DFT results

With LDA, we obtain for PbSiF6 in R-3 (-0.5% biaxial strain in the (10-10) plane) (remark: doubtful) a hole effective mass m_h* harmonically averaged over directions of 4.775 m_0.

Calculations on Na2LiF3 in P-3m1 with GW (G₀W₀@PBE) yield a computed E_gap of 10.84 eV.